First-principles data

DFT (r2SCAN) run on Au3La2Sn4Zn (space group P-4m2, no. 115) finished: 400–700 nm absorption cross section per volume of a sphere in water in the small-particle limit = 13 μm²/μm³, 700–1350 nm absorption cross section per volume of a sphere in water in the small-particle limit = 5.0 μm²/μm³
DFT (r2SCAN) run on Ge3LaSr (space group Cmcm, no. 63) finished: 400–700 nm absorption cross section per volume of a sphere in water in the small-particle limit = 16 μm²/μm³, 700–1350 nm absorption cross section per volume of a sphere in water in the small-particle limit = 6.8 μm²/μm³
DFT (r2SCAN) run on Y6Pd5Au (space group Immm) finished: 400–700 nm absorption cross section per volume of a sphere in water in the small-particle limit = 33 μm²/μm³, 700–1350 nm absorption cross section per volume of a sphere in water in the small-particle limit = 8.8 μm²/μm³
DFT (r2SCAN) run on Cu4GeZn2 (space group Cmmm, no. 65) finished: 400–700 nm absorption cross section per volume of a sphere in water in the small-particle limit = 18 μm²/μm³, 700–1350 nm absorption cross section per volume of a sphere in water in the small-particle limit = 2.4 μm²/μm³